Simulation summary

At the r²SCAN+rVV10 level, Mg/Ge co-doped rocksalt AlN with 16.7% Mg and 16.7% Ge on the cation sites (stress-free, one quasi-random Al32Mg8Ge8N48 cell) shows an effective coordination number of N of 5.9 and a mean bond length of N of 2.042 Å.

According to r²SCAN+rVV10, fluorinated anatase TiO₂(101) with 5.2 terminal and 5.2 bridge-bonded F/nm², after 2:1 F-for-O substitution at 1.7 O/nm² (1.16 nm² cell) (remark: a rebuilt layer, which a real surface needn't reach; from a provisional projection) has a mean ICOHP of the intact back bonds to F before the modification (lifted surface Ti bonded to 2 F of the added atoms) of -3.18 eV and a mean ICOHP of the intact back bonds to F after the modification (lifted surface Ti bonded to 2 F of the added atoms) of -2.57 eV.

At the ωB97M-V with measured sublimation enthalpies level, the reaction 1/2 [RhCl(PF3)2]2(g) + 1/4 CH3OH(g) → Rh(s) + 2 PF3(g) + 1/4 CO(g) + HCl(g) (remark: this method missed its lab check) shows a reaction enthalpy at 298 K of 0.89 eV.

At the r²SCAN+rVV10 level, C substituting for Si at the coincidence interface of C54 TiSi2(001) with two sheets of graphene (substituting on the most open Si site, one solute atom per 0.59 nm², matched at 1:4 surface cells, rotated by 0.1°, graphene strained by -2.8% and -3.4%, with a the shortest axis and c the longest) (remark: not checked against measurements; an idealized interface, with no sites tried inside the graphene) shows a segregation energy from its most stable form, off the lattice sites beside an empty Si site, in bulk TiSi2 (negative if bound) of -2.20 eV.

At the DFT-PBEsol level, antipolar orthorhombic (Pbca) ZrO2 with Zn on 3.12% of the cation sites and compensating vacancies on 1.56% of the O sites (clamped to the polar phase's (001) plane at -2% biaxial strain, in its own lowest orientation, one quasi-random Zr31ZnO63 cell) (remark: not checked against measurements) shows a shortest edge of the pseudocubic cell of 4.948 Å, a middle edge of the pseudocubic cell of 5.146 Å and a longest edge of the pseudocubic cell of 5.250 Å.

At the DFT (r2SCAN) level, an In atom (bonded to 6 O; 3.08 Å from the defect) at interstitial H (charge -1; as a hydroxyl; nearest metals In at 2.6 Å, In at 2.7 Å, In at 2.7 Å, In at 3.0 Å and In at 3.1 Å) in amorphous 4:1:1 indium-gallium-zinc oxide (remark: not checked against measurements; a learned potential made the glass; it may ionize in a larger cell; metals trap two of the electrons, and in HSE06 such forms are almost never as stable as charge +1; without the cell's charged background, about 0.2 eV higher per unit of positive charge; with the core hole its sign may differ) shows an initial-state In 1s binding-energy shift (relative to its element's mean in the defect-free film) of -0.37 eV and an initial-state In 1s binding-energy shift (relative to the same atom without the defect) of -0.09 eV.

At the r²SCAN+rVV10 level, an isolated Ru adatom on Ag(111) under 1.5% biaxial tensile strain (remark: not checked against measurements) shows a hopping diffusion barrier in the easiest direction of 0.043 eV.

According to binary-encounter-Bethe (BEB) theory on G0W0 levels//ωB97X-D3(BJ), gaseous AlH2(AsH3) (name: (arsine)dihydridoaluminium) (remark: not checked against measurements) has an electron-impact ionization rate coefficient (Maxwellian electrons, kT = 2 eV) of 1.1e-15 m³/s, an electron-impact ionization rate coefficient (Maxwellian electrons, kT = 3 eV) of 5.7e-15 m³/s, an electron-impact ionization rate coefficient (Maxwellian electrons, kT = 5 eV) of 2.6e-14 m³/s and an electron-impact ionization rate coefficient (Maxwellian electrons, kT = 10 eV) of 1e-13 m³/s.

At the r²SCAN+rVV10 on rev-vdW-DF2 geometries level, an ordered monolayer of the sulfonic acid C8H18O3S (R-SO3H → RSO3* + H*, R = octyl, H* on a surface anion) on bare tetragonal SrTiO3(001), TiO2-ended (3.3 molecules per nm², 1 per cell) (remark: this kind of calculation missed its lab check; such changes were mostly too negative) shows a change in work function on coating (the step in the vacuum level, with no band bending) of -1.09 eV.

At the PBE0-D3(BJ)/SMD//B3LYP-D4 with no outer waters level, the aqueous conversion of [Ce(C5H7O2)(OH)(H2O)6]²⁺ (tricapped trigonal prismatic, singlet, ligand bound by 2 carbonyl O) to [Ce(C5H7O2)(OH)(H2O)5]²⁺ (dodecahedral, singlet, ligand bound by 2 carbonyl O) (balanced by liquid water; ligand, in any protonation state: acetylacetonate) (remark: not checked against measurements) shows a standard Gibbs energy change at 25 °C of -14.9 kJ/mol.

At the HSE06 ΔSCF on r²SCAN geometries level, an O atom (neighbours Ga at 1.88 Å (which has 4 O), Ga at 2.02 Å (5 O), In at 2.28 Å (6 O), In at 2.49 Å (6 O)) in amorphous In-Ga-Zn oxide (In:Ga:Zn = 3:2:1) (defect-free, quenched sample 3) (remark: not checked against measurements; a learned potential made the glass) shows a core-level O 1s binding-energy shift (relative to its element's mean in the defect-free film) of 0.06 eV.

According to rev-vdW-DF2, HfH(cyclo[CCHCHCHCH]) adsorbed on Hf/N-terminated HfN(100) has a net Bader charge on the adsorbate of -0.55 e, a work function change on adsorption (one adsorbate per 1.03 nm²) of 0.54 eV and a highest harmonic wavenumber of the adsorbate of 3124 cm-1.

At the rev-vdW-DF2 level, the conversion of surface-bound N₂O to surface-bound N₂ and one O adatom on Ru(0001) with acac preadsorbed at an areal density of 2.5 nm⁻² (1.59 nm² cell, acac: acetylacetonate) (remark: not checked against measurements) shows a reaction energy (each species adsorbed separately) of -2.64 eV.

According to LAK on r²SCAN geometries, diamond (Fd-3m) with Sb on 3.12% of the C sites (5.5×10²¹ cm⁻³) (periodic array of neutral dopants, at the undoped r2SCAN lattice, no spin-orbit coupling) (remark: not checked against measurements; the Fermi level is uncertain) has a Fermi level above the conduction band edge of 0.535 eV.

According to HSE06 on r²SCAN geometries, BAs (space group F-43m) doped with Sn to 2.3×10²¹ cm⁻³ (6.25% substitution of B) (periodic array of neutral dopants, at the undoped r2SCAN lattice, no spin-orbit coupling) (remark: not checked against measurements) has a band velocity relative to the undoped band's (corrected for the array's band folding, at the Fermi surface) of 0.99, a spectral weight kept by the unfolded band (at the Fermi surface) of 85 %, a share of the band on Sn (at the Fermi surface) of 10 % and a share of the band on the replaced atom before doping (at the Fermi surface) of 2.8 %.

According to DFT (r2SCAN), non-polar orthorhombic (Pbcn) HfO2 with Sc on 6.25% of the cation sites and P on 6.25% of the cation sites (stress-free, one quasi-random Hf28Sc2P2O64 cell) (remark: not checked against measurements) has an energy relative to the polar Pca21 phase of 27.4 meV per formula unit.